With HISS, we obtain for oxygen vacancy with 2 incorporated hydrogen atoms near the interface of monoclinic HfO$_2$(001) on amorphous SiO$_2$ (distance to interface 1 = 0.2 Å, in m-HfO$_2$) (remark: one site in one model; a metastable level in HSE06; the same calculation in HSE06 missed its lab check) a 0/-1 transition energy with respect to the valence-band top of monoclinic HfO$_2$ of 6.05 eV and a -1/-2 transition energy with respect to the valence-band top of monoclinic HfO$_2$ of 5.62 eV.